Computed values

## 4H-silicon carbide [#186], niobium at the silicon position, 4H polytype, charge 0, spin 1/2, on the quasi-cubic site of Si, about C1 symmetry, nucleus: Si with 4 C at 1.86 to 1.90 Å, 3.22 Å from the atom with the most spin
HSE06 hybrid DFT results
remark: not fully relaxed; the isotropic part lacks core polarization
²⁹Si HFC Axx (principal value of smallest magnitude): -35.2 MHz
intermediate-magnitude principal value of the ²⁹Si hyperfine tensor: -35.3 MHz
²⁹Si HF tensor principal value Aii (largest in magnitude): -40.2 MHz

## silicon, substitutional nitrogen adjacent to substitutional selenium, charge 0, spin 1/2, about C3v symmetry, nucleus: Si with 4 Si at 2.35 to 2.41 Å, 5.91 Å from the atom with the most spin, mean of 6 alike
HSE06 hybrid DFT results
remark: the cell is far too small for this state; sensitive to the k-mesh; the isotropic part lacks core polarization
²⁹Si HFC Axx (principal value of smallest magnitude): -13.7 MHz
intermediate-magnitude principal value of the ²⁹Si hyperfine tensor: -14.3 MHz
²⁹Si HF tensor principal value Aii (largest in magnitude): -15.5 MHz